First-principles data

r2SCAN run on Yb2TeO6 [P321] finished: N_V (300 K) = 8.6e+20 cm⁻³, E(VB) − E(VB−1) in the spin channel of the valence-band maximum = 0.00 eV, energy separation between the spin-up and spin-down valence-band maxima = 0.44 eV
r2SCAN+U+rVV10 run on NiH10P4O16 [P-1] finished: N_V (300 K) = 4.3e+20 cm⁻³, E(VB) − E(VB−1) in the spin channel of the valence-band maximum = 0.07 eV, energy separation between the spin-up and spin-down valence-band maxima = 0.04 eV
r2SCAN run on PuMnLiO6 [P-31c] finished: N_V (300 K) = 1.1e+21 cm⁻³, E(VB) − E(VB−1) in the spin channel of the valence-band maximum = 0.00 eV, energy separation between the spin-up and spin-down valence-band maxima = 0.25 eV
r2SCAN run on La2MgNbO6 [P21/c] finished: N_V (300 K) = 3.1e+20 cm⁻³, E(VB) − E(VB−1) in the spin channel of the valence-band maximum = 0.00 eV
r2SCAN+U run on VNbAcO6 [C2] finished: N_V (300 K) = 1.1e+21 cm⁻³, E(VB) − E(VB−1) in the spin channel of the valence-band maximum = 1.46 eV, energy separation between the spin-up and spin-down valence-band maxima = 1.43 eV
r2SCAN run on W4InSe8 [F-43m] finished: N_V (300 K) = 5.7e+20 cm⁻³, E(VB) − E(VB−1) in the spin channel of the valence-band maximum = 0.00 eV, energy separation between the spin-up and spin-down valence-band maxima = 0.09 eV
r2SCAN+rVV10 run on C10H14CuN4O12 [P-1] finished: N_V (300 K) = 7.9e+20 cm⁻³, E(VB) − E(VB−1) in the spin channel of the valence-band maximum = 0.45 eV, energy separation between the spin-up and spin-down valence-band maxima = 0.07 eV
r2SCAN run on CuZnSe2O6 [P2_1/c] finished: N_V (300 K) = 2.4e+20 cm⁻³, E(VB) − E(VB−1) in the spin channel of the valence-band maximum = 0.00 eV, energy separation between the spin-up and spin-down valence-band maxima = 0.13 eV